Calculated properties

| formula | symmetry | case | method | result |
|---|---|---|---|---|
| HfSnS2Se2 | P3m1 | -3% biaxial strain in the (0001) plane | PET-MAD-S 1.6+D3(BJ) (machine-learned potential) | strain energy Es 22.20 meV/atom; mean in-plane normal stress in the tension-positive convention -5.000 GPa |
| MgLaHg2 | Fm-3m | +1% [110] uniaxial strain | PBE | density of states N(E) averaged over approximately EF ± 0.2 eV 0.497 states/eV per atom; mean carrier speed at the Fermi energy 7.146 10⁵ m/s; strain energy Es 0.395 meV/atom; σ (uniaxial, tension positive) 0.512 GPa |